According to r2SCAN, AuSiAs (C2, #5) (remark: signs depend on the cell's orientation) has a piezoelectric strain coefficient (d14) of -0.7 pC/N, a piezoelectric strain coefficient (d16) of 3.3 pC/N, a piezoelectric strain coefficient (d21) of 0.3 pC/N, a piezoelectric strain coefficient (d22) of 0.7 pC/N, a piezoelectric strain coefficient (d23) of -1.0 pC/N and a piezoelectric strain coefficient (d25) of -2.6 pC/N.
At the r2SCAN level, CaBi2Ta2O9 (Cmc21) (remark: signs depend on the cell's orientation) shows a piezoelectric strain coefficient (d15) of -16.5 pC/N, a piezoelectric strain coefficient (d24) of 48.0 pC/N, a piezoelectric strain coefficient (d31) of 5.7 pC/N, a piezoelectric strain coefficient (d32) of 6.5 pC/N and a piezoelectric strain coefficient (d33) of 18.0 pC/N.